Simulation summary

Calculations on orthorhombic Pd5Al3 in Cmmm with DFT (r2SCAN) yield an electron-phonon coupling constant λ of 0.334 and an electrons' mean free path at 300 K of 10.63 nm. With DFT-PBEsol, we obtain for orthorhombic Nb2WSi6 in C222 (with the lattice vectors of V2WSi6) an electron-phonon coupling constant λ of 0.322 and an electrons' mean free path at 300 K of 8.658 nm. With DFT (r2SCAN), we obtain for LuSi in Cmcm an electron-phonon coupling constant λ of 0.272 and an electrons' mean free path at 300 K of 9.279 nm. Calculations on orthorhombic LiAl3 in Cmmm (with the lattice vectors of ZnAl3) with DFT-PBEsol yield an electron-phonon coupling constant λ of 0.477 and an electrons' mean free path at 300 K of 13.96 nm.